C3Cr4Ge3Ta2 (space group C2/c) | r²SCAN | largest spin moment within a sphere: 1.70 μB | best other order less best altermagnet: -34 meV per magnetic atom
RbCrP2S7 (space group C2) | r²SCAN | largest spin moment within a sphere: 2.73 μB
langbeinite-type Mn2O12Rb2S3 | r2SCAN+U | largest spin moment within a sphere: 4.30 μB | mean spin splitting in the top 1 eV of filled states: 0.003 eV | mean spin splitting in the bottom 1 eV of empty states: 0.002 eV | best other order less best altermagnet: 0.0 meV per magnetic atom
Br6I2PdTl (space group P1) | r2SCAN+rVV10 | largest spin moment within a sphere: 0.38 μB
chromium vanadium sulfide (CrVS3) (space group P21/m) | r²SCAN | largest spin moment within a sphere: 2.69 μB
cobalt gallium germanide (Co3GaGe2) (space group P6/mmm) | r²SCAN | largest spin moment within a sphere: 0.92 μB
Cu3Co3Te2O16 (space group P1) | r2SCAN+U | largest spin moment within a sphere: 0.97 μB
francium gadolinium copper sulfide (Fr2Gd4Cu4S9) (space group C2/m) | r²SCAN | largest spin moment within a sphere: 6.96 μB
MnSn(PO4)2 (space group P21/m) | r2SCAN+U | largest spin moment within a sphere: 4.17 μB
intermetallic ZrMnIn5 (space group P4/mmm) | r²SCAN | largest spin moment within a sphere: 3.42 μB
Cu(HSeO3)2·2H2O (space group P21/c) | r2SCAN+U+rVV10 | largest spin moment within a sphere: 0.73 μB | mean spin splitting in the top 1 eV of filled states: 0.028 eV | mean spin splitting in the bottom 1 eV of empty states: 0.002 eV | best other order less best altermagnet: 0.0 meV per magnetic atom
KCoTiS3 (space group P21/m) | r²SCAN | largest spin moment within a sphere: 1.74 μB
Cm2SiO4(CO3) (space group P-1) | r²SCAN | largest spin moment within a sphere: 6.47 μB
S6Sb2V3 (space group P63/mcm) | r²SCAN | largest spin moment within a sphere: 0.82 μB
AsCoMn3P3 (space group Pm) | r²SCAN | largest spin moment within a sphere: 2.52 μB
sodium yttrium protactinium telluride (Na2YPaTe4) (space group P2/m) | r2SCAN+rVV10 | largest spin moment within a sphere: 1.43 μB
potassium palladium aluminum fluoride (KPdAlF6) (space group P312) | r²SCAN | largest spin moment within a sphere: 1.43 μB
barium titanium oxide (Ba3Ti4O9) (space group C2) | r2SCAN+U | largest spin moment within a sphere: 0.65 μB | best other order less best altermagnet: -12 meV per magnetic atom
intermetallic Sc4Co2RhGa (space group R-3m) | r²SCAN | largest spin moment within a sphere: 1.53 μB
ordered TiI0.5BrCl0.5 (space group Pmn21) | r2SCAN+U+rVV10 | largest spin moment within a sphere: 1.57 μB | mean spin splitting in the top 1 eV of filled states: 0.001 eV | mean spin splitting in the bottom 1 eV of empty states: 0.003 eV | best other order less best altermagnet: 0.0 meV per magnetic atom
silver chromium tin selenide (AgCrSnSe4) (space group Imma) | r²SCAN | largest spin moment within a sphere: 2.92 μB | best other order less best altermagnet: -30 meV per magnetic atom
Hf3ZrCo2 (space group Fmm2) | r²SCAN | largest spin moment within a sphere: 0.77 μB | best other order less best altermagnet: -23 meV per magnetic atom
intermetallic Sc3MnCu2 (space group P4/mmm) | r²SCAN | largest spin moment within a sphere: 3.94 μB
calcium molybdenum oxide (Ca2MoO4) (space group Pbca) | r2SCAN+U | largest spin moment within a sphere: 1.06 μB | mean spin splitting in the top 1 eV of filled states: 0.018 eV | mean spin splitting in the bottom 1 eV of empty states: 0.038 eV | best other order less best altermagnet: 0.2 meV per magnetic atom